Calculated properties

At the rVV10 level, C11H17NO3 (P1) (-0.75% strain applied along the [001] axis) (remark: doubtful) shows an electron effective mass of 5.03 mₑ.

According to HSE, Ca3In2O6 (I4/mmm) has an electron effective mass of 0.34 mₑ.

According to GGA-PBEsol, Al2AsIn4P5 (P3m1) (+1.6% biaxial strain parallel to (0001), zero out-of-plane strain) has an electron effective mass of 0.07 mₑ.

At the HSE level, Ge2O6Sn3Zn (P4mm) shows an electron effective mass of 0.38 mₑ.

At the rVV10 level, C6H6N4O2 (P-1) (biaxially strained by +1.5% in the (001) plane) (remark: doubtful) shows an electron effective mass of 3.17 mₑ.

At the TPSS level, ordered Sn0.5Ge0.5O2 (Cmmm) shows an electron effective mass of 0.18 mₑ.

At the r²SCAN level, ordered Ba0.5Sr0.5LiP (P-3m1) shows an electron effective mass of 0.51 mₑ.

According to GGA-PBEsol, F3IK2Pd (Amm2) has an electron effective mass of 0.94 mₑ.

According to DFT-LDA, ordered HfNBr0.5I0.5 (Pmm2) has an electron effective mass of 0.39 mₑ.

At the r²SCAN+D3(BJ) level, C4H6N4O3Se2 (P-1) shows an electron effective mass of 2.74 mₑ.

At the rev-vdW-DF2 level, GeMnO2 (Cmc21) (biaxially strained by -1% in the (010) plane) shows an electron effective mass of 0.44 mₑ.

According to GGA-PBEsol, BrF2Rb (R-3m) has an electron effective mass of 1.08 mₑ.

At the GGA-PBEsol level, monoclinic tungstia (P21/c) shows an electron effective mass of 0.39 mₑ. Experiment gives it an electron mass of 0.9 m_e (298 K, approximate value).

At the vdW-DF-cx level, N2O2Pt (R-3m) shows an electron effective mass of 2.72 mₑ.

According to rVV10, C4H4O2 (P-1) (remark: doubtful) has an electron effective mass of 3.46 mₑ.

According to MS-B86bl, CdTe3Zn2 (Cmc21) has an electron effective mass of 0.09 mₑ.